Computed values

Formula	Symmetry	System	Functional	Remark	Result
Al₄Ti₂Y	I4/mmm	(100) surface plane, slab thickness = 6.8 Å	DFT (r2SCAN)	-	mean distance to the closest neighbouring atom 2.697 Å; separation of the film's two opposite outermost atomic planes 5.987 Å; minimum nearest-neighbour distance 2.615 Å
stannite copper iron tin sulfide	-	(100) surface plane, slab thickness = 10.8 Å	DFT (PBEsol)	not the ground state	mean distance to the closest neighbouring atom 2.234 Å; separation of the film's two opposite outermost atomic planes 10.43 Å; minimum nearest-neighbour distance 2.123 Å
YAuIn	P-62m	(10-10) surface, 6.6 Å film	DFT (r2SCAN)	-	mean distance to the closest neighbouring atom 2.883 Å; separation of the film's two opposite outermost atomic planes 4.973 Å; minimum nearest-neighbour distance 2.824 Å
Co3Si	-	(100) film, about 8 Å thick, with Ni for the outermost Co	DFT (PBEsol)	-	mean distance to the closest neighbouring atom 2.399 Å; distance between the outermost atomic planes 5.980 Å; separation between a replacement atom and the closest atom in the rest of the thin film 2.400 Å
Ti4NbGe3	I4/mcm	(100) surface, 10.0 Å film	DFT (r2SCAN)	-	mean distance to the closest neighbouring atom 2.600 Å; separation of the film's two opposite outermost atomic planes 9.050 Å; minimum nearest-neighbour distance 2.522 Å
U2SbAsSe2	P21/m	(010) surface, 4.0 Å film	DFT (PBEsol)	-	mean distance to the closest neighbouring atom 2.745 Å; separation of the film's two opposite outermost atomic planes 3.754 Å; minimum nearest-neighbour distance 2.642 Å
TiSc₂As₃	I4/mmm	(110) surface plane, slab thickness = 5.3 Å	DFT (r2SCAN)	-	mean distance to the closest neighbouring atom 2.623 Å; separation of the film's two opposite outermost atomic planes 3.017 Å; minimum nearest-neighbour distance 2.530 Å
Zr₅C₄N	Immm	(010) surface plane, slab thickness = 9.3 Å	DFT (r2SCAN)	-	mean distance to the closest neighbouring atom 2.270 Å; separation of the film's two opposite outermost atomic planes 7.024 Å; minimum nearest-neighbour distance 2.194 Å
Pt2Al	Pnma	(100) surface, 10.8 Å film	DFT (r2SCAN)	-	mean distance to the closest neighbouring atom 2.559 Å; separation of the film's two opposite outermost atomic planes 10.02 Å; minimum nearest-neighbour distance 2.510 Å
La2Ir	-	(10-10) film, about 11 Å thick, with Lu for the outermost La	DFT (PBEsol)	-	mean distance to the closest neighbouring atom 2.712 Å; distance between the outermost atomic planes 8.675 Å; separation between a replacement atom and the closest atom in the rest of the thin film 2.639 Å
Ba4As2O	I4mm	(100) surface, 12.6 Å film	DFT (r2SCAN)	-	mean distance to the closest neighbouring atom 2.854 Å; separation of the film's two opposite outermost atomic planes 10.80 Å; minimum nearest-neighbour distance 2.569 Å
strontium yttrium tantalate	P2₁/c	(010) surface plane, slab thickness = 8.8 Å	hybrid DFT (HSE06)	-	mean distance to the closest neighbouring atom 2.071 Å; separation of the film's two opposite outermost atomic planes 7.822 Å; minimum nearest-neighbour distance 1.859 Å
Ru₂TbP₂	I4/mmm	(100) surface plane, slab thickness = 6.0 Å	DFT (PBEsol)	-	mean distance to the closest neighbouring atom 2.430 Å; separation of the film's two opposite outermost atomic planes 4.128 Å; minimum nearest-neighbour distance 2.256 Å
Cd3S2Se	Cc	(010) surface, 10.9 Å film	hybrid DFT (HSE06)	-	mean distance to the closest neighbouring atom 2.514 Å; separation of the film's two opposite outermost atomic planes 9.215 Å; minimum nearest-neighbour distance 2.422 Å
ordered Rb₀.₅K₀.₅Au	Amm2	(010) surface plane, slab thickness = 4.7 Å	DFT (r2SCAN)	-	mean distance to the closest neighbouring atom 3.068 Å; separation of the film's two opposite outermost atomic planes 3.586 Å; minimum nearest-neighbour distance 2.827 Å
Li₆S₂Se	I4/mmm	(101) surface plane, slab thickness = 7.9 Å	DFT (PBEsol)	-	mean distance to the closest neighbouring atom 2.427 Å; separation of the film's two opposite outermost atomic planes 7.208 Å; minimum nearest-neighbour distance 2.395 Å